Computed values

According to r²SCAN, an In atom (bonded to 6 O; 3.38 Å from the defect) at an O vacancy holding two H (charge 0; as two H on metals; the missing O was bonded to 1 In and 2 Ga; nearest metals Ga at 1.6 Å, In at 2.2 Å, Ga at 2.5 Å, Zn at 2.9 Å and Ga at 3.6 Å) in amorphous InGaZnO4 with a low mass density of 5.53 g cm⁻³ (remark: such values missed their lab check, which had only other elements; a learned potential made the glass) has a ¹¹⁵In quadrupole coupling C_Q (eQV_zz/h) of -148 MHz and a η (EFG) of 0.53.